Simulation summary

When one Cl atom replacing one O atom in a-InGaZnO₄ (charge +1, as a chloride ion, with Cl bonded to Ga at 2.24 Å, In at 2.52 Å, In at 2.86 Å) is calculated with r2SCAN (remark: a learned potential made the glass), the highest harmonic wavenumber of the defect's atoms, with the host held is 314 cm-1 and the Bader charge of that Cl is -0.60 e.